First-principles data

Task: estimate the r2SCAN+rVV10 with HSE06 band edges result for Er on Al's site in GaAlSb2 (P-4m2) (an ordered alloy, in the growth that favours it most, with chemical potentials relative to the elements of -2.23 eV for Er and -0.06 eV for Al) (remark: the guest's 4f shell is frozen; not checked against measurements).
Answer: formation energy E_f of the defect with charge +2 for a Fermi level at the top of the valence band 2.89 eV, formation energy E_f of the defect with charge 0 for a Fermi level at the top of the valence band 2.16 eV and E_form (E_F at midgap) 2.16 eV